DFT results

Q: What does r2SCAN meta-GGA give for a neutral missing Zr atom (site 3 of 3) in trigonal Zr6CN5 (P-3m1, trigonal) (36-atom cell)?
A: The average outward displacement of the defect's nearest neighbors is 0.097 Å and the maximum atomic displacement in the host lattice is 0.105 Å.

Q: What does RPBE give for rhombohedral ordered Ga0.5Al0.5Sb(11-20) (R3m, rhombohedral) (8.8 Å film)?
A: The theoretical lowest direct band-gap energy E_dir is 1.061 eV.